Formula  Space group  Case  observed  Method  Result
Mg3Sb2  Pn-3m  -  -  PBE+D3  calculated direct band gap 0.451 eV
HfMoN2  P-3m1  -3% biaxial strain in the (10-10) plane  -  PBE  c 5.621 Å; density 11.85 g/cm^3; average distance from each atom to its closest neighbor 2.200 Å; shortest N–neighbor distance in the first coordination shell 2.192 Å; maximum distance from N to its first-shell neighbors 2.232 Å; perpendicular strain ε⊥ along the (10-10) normal 2.363 %
Ti3CaBa2O9  Amm2  -  -  MACE-MPA-0 (machine-learned potential)  enthalpy of formation -3.22 eV per atom
wurtzite AlSb  -  biaxial ε∥ = -3%, (0001) plane  unstrained AlSb (F-43m): hole mass = 0.4 m_e (mean value)  GLLB-SC  hole eff. mass (directional harmonic avg.) 0.267 m₀
AuAg3In4  P3m1  -  -  RPBE  density of electronic states g(E) within roughly 0.2 eV on either side of the Fermi level 0.314 states/eV per atom
Ga2AlBAs4  P3m1  -1.5% uniaxial strain along [1-100]  -  PBEsol  volume 20.2 Å³ per atom
LiNa3Br4  P-43m  -  -  MACE-MPA-0 (machine-learned potential)  incompressibility 15 GPa
tetragonal perovskite VPbO3  -  FM spin arrangement  -  r2SCAN  net magnetic moment μ 0.20 Bohr magnetons per atom
TiZr3Hf2N6  Cm  biaxial ε∥ = +1%, (001) plane  -  PET-MAD-S 1.6 (machine-learned potential)  volume 11.8 Å³ per atom
SnCu2Ag  R-3m  -  -  PBEsol  enthalpy of formation 0.08 eV per atom
AgAl5S8  F-43m  at 12 GPa  -  PET-OMat-S+D3(BJ) (machine-learned potential)  volume 16.4 Å³ per atom
KLiS2  P3m1  -  -  LDA  hole eff. mass (directional harmonic avg.) 0.866 m₀
TaFeSe4  -  two-dimensional crystal, uniaxial strain of +3.6% parallel to the shortest primitive vector, no Poisson relaxation  -  PBE  min. optical phonon freq. at Γ (imag. as negative) 101.6 cm^-1
NbTi4N5  C2/m  biaxial ε∥ = +0.75%, (100) plane  -  PET-OMAD-S (machine-learned potential)  E(ε) − E(0) 1.555 meV atom⁻¹; average in-plane stress (σxx + σyy)/2 (tensile > 0) 3.403 GPa
InAl3As4  P-43m  +0.75% uniaxial strain along [001]  -  PBE  density 4.122 g/cm^3; average distance from each atom to its closest neighbor 2.514 Å; shortest In–neighbor distance in the first coordination shell 2.639 Å; maximum distance from In to its first-shell neighbors 2.639 Å; average strain perpendicular to the loading direction -0.241 %
Mg2Cd3Hg3Se8  P222  -  -  HSE06@PBE  calculated E_gap 1.24 eV
Mo2Rh  Fm-3m  at 3 GPa  -  LDA  volume 16.8 Å³ per atom
AlScYLaO6  R3  biaxial ε∥ = +1.6%, (10-10) plane  -  PBE  E(ε) − E(0) 4.834 meV atom⁻¹; average in-plane stress (σxx + σyy)/2 (tensile > 0) 4.151 GPa
vacancy-ordered double perovskite PtRb2Br6  -  -  -  PBEsol  volume 31.1 Å³ per atom
HfAl2BaO6  R32  -  -  PBEsol  hole eff. mass (directional harmonic avg.) 1.043 m₀
CoAuB2  Amm2  -  -  PBEsol  unit-cell parameter a 3.011 Å; b 3.122 Å; density 11.70 g/cm^3; average distance from each atom to its closest neighbor 1.917 Å
TiVSi2  Pmmm  -  -  PBE  density of electronic states g(E) within roughly 0.2 eV on either side of the Fermi level 0.704 states/eV per atom; mean magnitude of the group velocity on the Fermi surface 3.661 10⁵ m/s; G_Hill 57.17 GPa; isotropic Young's modulus in the Voigt–Reuss–Hill (VRH) scheme 151.8 GPa; Hill-averaged Poisson ratio 0.328; speed of sound (longitudinal, polycrystalline) 6.918 km s⁻¹
Sr5Mn4CO13  Pm  -  -  PBE+U  net magnetic moment μ 0.70 Bohr magnetons per atom
ZrBa2S4  I4/mmm  biaxial ε∥ = +1%, (001) plane  -  PBEsol  volume 27.6 Å³ per atom